Computed values

With PBEsol ΔSCF on r²SCAN+rVV10 geometries, we obtain for a surface Si atom (bonded to 4 Si; 1.9 Å below the adsorbate-free surface's top heavy atom; one of 2 alike) beside reacted AlMe3 (split into C2H6Al (on Si) and CH3 (on Si)) on clean Si(111) 2×2, adatom/rest-atom reconstructed (θ = 0.65 nm⁻²) (remark: its lab check passed, but had no case like this; the real surface's full reconstruction is left out; other products may be lower) a BE(Si 2p3/2) relative to E_vac of the surface prior to adsorption (single-line experimental calibration) of 104.22 eV and a ΔEB(Si 2p3/2) relative to the substrate line of 0.00 eV. With HSE06 ΔSCF on r²SCAN+rVV10 geometries, we obtain for a surface Si atom (bonded to 4 O, and to N of the adsorbate; 1.2 Å below the adsorbate-free surface's top heavy atom) beside intact adsorbed Hf(NEt2)4 on amorphous SiO2 with 4.1 F per nm² (coverage 0.69 per nm²) (remark: its lab check passed, but had no case like this; one small patch, and a learned potential made the glass; the surface is metastable, as it has a lower form) a BE(Si 2p3/2) relative to E_vac of the surface prior to adsorption (single-line experimental calibration) of 109.12 eV and a ΔEB(Si 2p3/2) relative to the substrate line of -0.45 eV.